DFT results

compound & symmetry & method & calculated smallest direct band-gap energy E$_{g}$,dir [eV] & D$_{calc}$ [g/cm^3] & energy above the lowest-energy combination of other phases [meV atom⁻¹] \\
\hline
MgHg2O3 & Cmc21 & r2SCANh & 0.63 & 8.59 & 158 \\